First-principles data

| compound | space group | case | expt. | theory | remark | result |
|---|---|---|---|---|---|---|
| CaZnCdSO6 | R3 | - | - | DFT (r2SCAN) | doubtful: the cells may differ in a second way, such as a distortion that only some of them made, so their differences needn't come from the stated change | energy at which optical absorption first reaches 10 per micrometre 4.576 eV |
| orthorhombic Sb$_{2}$SeO$_{6}$ | Ccce | - | - | Hartree-Fock | - | energy at which optical absorption first reaches 10 per micrometre 10.40 eV; reflectance (589 nm) 8.567 %; index of refraction at 589 nm 1.828; extinction coefficient k at 589 nm 0.000; index of refraction at 193 nm 1.966; extinction coefficient k at 193 nm 0.000 |
| tetragonal KAlSe$_{2}$ | I4/mcm | -2.4% isotropic strain within the (001) plane | - | revTPSS | - | energy at which optical absorption first reaches 10 per micrometre 3.903 eV; reflectance (589 nm) 17.96 %; index of refraction at 589 nm 2.471; extinction coefficient k at 589 nm 0.000; index of refraction at 193 nm 2.089; extinction coefficient k at 193 nm 2.136 |
| rhombohedral ZnInAsSe | R3m | +1.5% isotropic strain within the (0001) plane | - | hybrid DFT (HSE06) | - | energy at which optical absorption first reaches 10 per micrometre 2.601 eV; reflectance (589 nm) 25.43 %; index of refraction at 589 nm 3.013; extinction coefficient k at 589 nm 0.242; index of refraction at 193 nm 1.812; extinction coefficient k at 193 nm 2.237 |
| monoclinic AgHSe | Cc | - | - | hybrid DFT (HSE06) | - | energy at which optical absorption first reaches 10 per micrometre 2.898 eV; reflectance (589 nm) 23.64 %; index of refraction at 589 nm 2.871; extinction coefficient k at 589 nm 0.235; index of refraction at 193 nm 2.190; extinction coefficient k at 193 nm 1.268 |
| orthorhombic Ba$_{2}$ScBiSn$_{2}$O$_{9}$ | Cmmm | - | - | mTASK | - | energy at which optical absorption first reaches 10 per micrometre 3.921 eV; reflectance (589 nm) 13.31 %; index of refraction at 589 nm 2.149; extinction coefficient k at 589 nm 0.000; index of refraction at 193 nm 1.837; extinction coefficient k at 193 nm 1.040 |
| AgAlO2 | Pna21 | - | - | DD-PBE0 | - | energy at which optical absorption first reaches 10 per micrometre 5.335 eV; reflectance (589 nm) 8.683 %; index of refraction at 589 nm 1.835; extinction coefficient k at 589 nm 0.000; index of refraction at 193 nm 2.097; extinction coefficient k at 193 nm 0.363 |
| tetragonal BaAlInPo$_{4}$ | P422 | - | - | DFT (PBEsol) | - | energy at which optical absorption first reaches 10 per micrometre 1.332 eV; reflectance (589 nm) 40.21 %; index of refraction at 589 nm 3.482; extinction coefficient k at 589 nm 1.791; index of refraction at 193 nm 0.984; extinction coefficient k at 193 nm 2.062 |
| beta-Mg$_{2}$SiO$_{4}$ | - | - | refractive index = 1.702 (beta, mean index of birefringent phase) | r2SCANh | - | energy at which optical absorption first reaches 10 per micrometre 7.936 eV; reflectance (589 nm) 5.853 %; index of refraction at 589 nm 1.638; extinction coefficient k at 589 nm 0.000; index of refraction at 193 nm 1.811; extinction coefficient k at 193 nm 0.002 |
| montroydite (HgO) | Pnma | - | refractive index = 2.5 (293 K) | rev-vdW-DF2 | - | energy at which optical absorption first reaches 10 per micrometre 2.462 eV; reflectance (589 nm) 23.80 %; index of refraction at 589 nm 2.880; extinction coefficient k at 589 nm 0.253; index of refraction at 193 nm 2.058; extinction coefficient k at 193 nm 1.199 |
| 4H-SnS$_{2}$ | P6$_{3}$mc | +2% [11-20] uniaxial strain, lateral dimensions fixed | unstrained SnS2 (P-3m1): refractive index = 2.85 (in the basal plane) | r2SCAN+D3(BJ) | - | energy at which optical absorption first reaches 10 per micrometre 2.717 eV; reflectance (589 nm) 25.93 %; index of refraction at 589 nm 3.074; extinction coefficient k at 589 nm 0.038; index of refraction at 193 nm 2.399; extinction coefficient k at 193 nm 2.345 |
| rhombohedral PbSnO$_{3}$ | R-3 | - | - | r2SCAN+rVV10 | - | energy at which optical absorption first reaches 10 per micrometre 3.549 eV; reflectance (589 nm) 14.93 %; index of refraction at 589 nm 2.260; extinction coefficient k at 589 nm 0.000; index of refraction at 193 nm 1.732; extinction coefficient k at 193 nm 1.211 |